First-principles data

[r²SCAN] O vacancy with added 2 H near the interface of amorphous Al2O3 on ZnO(11-20), 0.5 Å into the amorphous Al2O3 from interface 1 (remark: one site in one model; a lower structure may be missing; the passivant doesn't stay bonded at the defect; includes a wider rearrangement of the stack; not checked against measurements): binding energy (positive if bound) relative to 2 separate atoms of interstitial H 4.2 Å into the amorphous Al2O3 (Fermi level at the VBM of ZnO) = -4.69 eV